At the r2SCAN level, triclinic IrMg3O5 (P-1) shows a D_calc of 6.00 g/cm^3, an energy above the lowest-energy combination of other phases of 88 meV per atom and a cohesive energy (E_coh) of 5.15 eV per atom.
According to r²SCAN+rVV10, tetragonal RhMn2H4Br (P-4m2) has a D_calc of 4.31 g/cm^3, an energy above the lowest-energy combination of other phases of 180 meV per atom and a cohesive energy (E_coh) of 3.13 eV per atom.